| crystal | space group | method | remark | energy of mixing from TlAsP2Se6 and InAsP2Se6 in the P21 structure [meV/atom] |
|---|---|---|---|---|
| As2InP4Se12Tl | P1 | DFT-LDA | doubtful: it includes the strain energy of another functional's geometry | 0.475 |